a single Fe adatom at an A step (with a square microfacet) of Re(0001) was studied in transition-state theory on PBEsol with r²SCAN+rVV10's prefactor (remark: the same calculation in r2SCAN+rVV10 missed its lab check on barriers), where its rate per path of hopping along the step's foot (25 °C) equals 0.026 s⁻¹, its rate per path of hopping along the step's foot (100 °C) equals 19 s⁻¹, its rate per path of hopping along the step's foot (250 °C) equals 35000 s⁻¹ and its rate per path of hopping along the step's foot (400 °C) equals 2.3e+06 s⁻¹. The etch step HBr(g) → Br (on 1 Hf) + H (on 1 O), with the surface's Hf-F and Hf-F formed, and O-Hf and Hf-F parted (HBr splitting its H-Br bond, starting over Hf and O) on fluorinated m-HfO2(-111), F areal density 18.3 × 10¹⁴ cm⁻² (1.31 nm² cell) was studied in RPBE//r²SCAN+rVV10 (remark: not checked against measurements; a higher saddle may lie on the way; the saddle covers only a later part of the step; the saddle covers only part of the step; the surface is metastable, as it has a lower form), where its reverse barrier equals -0.07 eV. gaseous Cr(OHCH2O)(OH)Cl2 was studied in ωB97M-V//ωB97X-D3(BJ), where its ground-state spin multiplicity equals 3. Within DFT-r2SCAN, Fe impurity in WN (space group Pm-3m, No. 221) (rich limits set by the pure elements or spontaneous vacancies, ignoring other compounds) (remark: not checked against measurements; this route is in doubt) is found to have an equilibrium activation energy of diffusion as an interstitial, from its most stable site (W-rich) of 6.93 eV and an equilibrium activation energy of diffusion as an interstitial, from its most stable site (N-rich) of 6.93 eV. The Ni–vacancy pair moving on the Ca sublattice in cubic CaF2 (path: the lowest for long-range travel, charge -2) was studied in DFT-r2SCAN (remark: a rival form or path lies close; not checked against measurements), where its migration volume (positive if pressure raises the barrier) equals 10.7 Å³. A Si atom (in F3Si; bonded to 3 F, and to Ta of the surface) of reacted SiF4 (split into F3Si (on Ta) and F (on Ta)) on clean Ta(110) (coverage 0.81 per nm²) was studied in r²SCAN ΔSCF on r²SCAN+rVV10 geometries (remark: its lab check passed, but had no case like this; other products may be lower), where its core-level Si 2p3/2 binding energy (from the Fermi level, calibrated to one measured line) equals 101.74 eV. Within HSE06 on r²SCAN geometries, substitutionally Ce-doped Zn2SnO4 (P4122) (12.5% of Zn sites, 3.1×10²¹ cm⁻³) (periodic array of neutral dopants, site beside 4 O, at the undoped r2SCAN lattice, no spin-orbit coupling) (remark: not checked against measurements) is found to have a shift of the valence band edge on doping (aligned at the host's cores) of -0.117 eV, a spectral weight kept by the valence band edge of 81 %, a share of the valence band edge on Ce of 0.6 %, a shift of the conduction band edge on doping (aligned at the host's cores) of -0.205 eV, a spectral weight kept by the conduction band edge of 86 % and a share of the conduction band edge on Ce of 2.0 %. the elementary step Al(CH3)2* → Al(CH3)* + CH3* over the Al/Rh termination of RhAl(110) after deposition of 9.9 Al atoms per nm² (1.01 nm² cell) was studied in RPBE//rev-vdW-DF2 (remark: this method puts whole depositions too far uphill), where its reaction energy (each species adsorbed separately) equals -1.20 eV. Within optB88-vdW//rev-vdW-DF2, the reaction Al(CH3)3* + ZrCl4* → Al(CH3)3Cl* + ZrCl3* on Al-terminated D023-ZrAl3(110) (remark: this method puts whole depositions too far uphill) is found to have a reaction energy (each species adsorbed separately) of 1.04 eV. WOCl4* → WOCl3* + Cl* on tetragonal WSi2(112), Si-terminated, 4.8 CH3 nm⁻² precoverage (1.24 nm² cell) was studied in harmonic transition-state theory on RPBE//rev-vdW-DF2 (remark: includes a transfer of charge that depends on the cell, and is probably overstated; the surface itself rearranges; the layer rearranges into a higher form than its reference, and a lower one may exist; DFT didn't follow the whole path; may be too fast, as any rise to the separated fragments isn't counted), where its log10 of the forward rate constant in s⁻¹ (200 °C) equals -18.3, its log10 of the forward rate constant in s⁻¹ (300 °C) equals -13.1 and its log10 of the forward rate constant in s⁻¹ (400 °C) equals -9.4. The removal of one surface atom as H2O(g) on hydroxylated MgO(111), with 13.1 bridging OH per nm², after adsorbing 2.2 HCl per nm² (0.92 nm² cell) was studied in HSE06//r²SCAN+rVV10 (remark: not checked against measurements; an upper bound), where its removal energy (at the easiest site found, with any ligands taken from the surface) equals 0.71 eV. the gas-phase protolysis Ga(CH3O)F2 + CH3OH → Ga(CH3O)2F + HF was studied in ωB97X-D3(BJ), where its Ga-O distance (new bond in the first product) equals 1.76 Å, its Ga-O Mayer bond order (new bond in the first product) equals 1.16, its Hirshfeld charge on the Ga in the first product equals 0.73 e, its H-F distance (new bond in the second product) equals 0.93 Å and its H-F Mayer bond order (new bond in the second product) equals 0.97. a 4-atom Bi cluster on a free monolayer of MoS2, with one top S in 16 missing (lowest form found, unreacted with the surface) was studied in rev-vdW-DF2 (remark: the same calculation in r2SCAN+rVV10 missed its lab check; each separated part has a vacancy of its own), where its binding energy per atom against isolated adatoms (positive if bound) equals -0.59 eV, its energy to detach one atom as an isolated adatom equals 0.08 eV and its energy to split into adsorbed clusters of 2 and 2 atoms equals 1.24 eV. interstitial H near the interfaces of ZrO2 on an interfacial SiO2 layer on Si(001) (1.3 Å into the amorphous SiO2 from interface 1, the upper (001) face of Si against SiO2, bonded to 1 O at charge +1, bonded to 1 Si at charge -1) was studied in TASK (remark: one site in one model; shallow levels aren't counted; its rebonding leaves an atom further out short of a bond; its depth differs with its charge), where its stable charge with the Fermi level at the VBM of Si equals 0.00 e and its stable charge with the Fermi level at the CBM of Si equals -1 e. Within DFT-HSE06, the complex formed by Li at an interstitial site and the vacancy (Li_i–V_Si) in diamond cubic Si (charge +1, spin 1, about C3v symmetry, nucleus: Si with 3 Si at 2.35 to 2.36 Å, 3.93 Å from the atom with the most spin) is found to have a net spin on the atom (in its Voronoi cell) of -0.165 electrons, a net s spin on the atom (in its PAW sphere) of -0.006 electrons, a net p spin on the atom (in its PAW sphere) of -0.062 electrons and a net d spin on the atom (in its PAW sphere) of 0.002 electrons. The complex formed by the N self-interstitial and substitutional Sc on the Ga site (N_i–Sc_Ga) in alpha-GaN (charge 0, C1 but nearly Cs symmetry, local vibrational mode: the highest of 3, mainly a stretch of N-N) was studied in HSE06 at r²SCAN's lattice, where its harmonic wavenumber equals 1345 cm-1.